{"formula": "Ba2MnWO6", "sg": "Fm-3m", "case": "at 10 GPa", "xc": "PET-OMat-S (machine-learned potential)", "mean atomic volume [Å³/atom]": 13.5}
{"formula": "GaBr2I", "sg": "C2/m", "xc": "r2SCAN+D3(BJ)", "electron effective mass [mₑ]": 0.57}
{"formula": "Cr5Si", "sg": "Cmmm", "xc": "SevenNet-l3i5 (machine-learned potential)", "remark": "without LO-TO splitting", "highest phonon wavenumber at q = 0 (without LO–TO splitting) [cm^-1]": 342}
{"formula": "Ir4Zn3In3", "sg": "P2/m", "case": "at the lattice parameters of Ir4In3Pb3", "xc": "LDA", "mean density of states in a window of roughly ±0.2 eV centred on EF [states/eV per atom]": 0.522}